α-quartz O2Si (P3_221), pair made of a S atom occupying an O lattice site and a H interstitial, charge +1, C1 symmetry, local vibrational mode: the highest of 2, mainly a stretch of S-H by r2SCAN meta-GGA (remark: rough, as the stretch pulls hard on its neighbours) => mode frequency (harmonic) 2429 cm⁻¹, harmonic vibrational frequency of the deuterated defect (H → D) 1748 cm⁻¹, ω_harm (³²S → ³⁴S, one atom 1.36 Å from the defect H) 2427 cm⁻¹
Si(001)-2×1 with adsorbed H on all spectator sites, band of the umbrella of GeH3 bonded to Ge (one mode per cell) at the reacting site before the step GeH3* → GeH* + H2(g) (at the two atoms of one dimer (Ge-GeH3 and Ge-H)), cell covering 2.4 square nanometres by DFT (PBEsol) => harmonic normal-mode frequency 729 cm⁻¹